Calculated properties

Crystal  Space group  System  Method  Density of states within about 0.4 eV of the Fermi level [states/eV per atom]
NbWSSe3  Pmn21  -  optB88-vdW  0.448
ZrPd2Ag  P4/mmm  neutral Zr-on-Pd antisite defect, 32-atom cell  PBEsol  0.545
Ba2Pt6BSb  R-3m  neutral native Ba interstitial, 30-atom cell  rev-vdW-DF2  0.389
Sc3Ir2NiSn3  P-62m  In atom occupying a Sn lattice site, 11.1% In  r2SCAN  0.356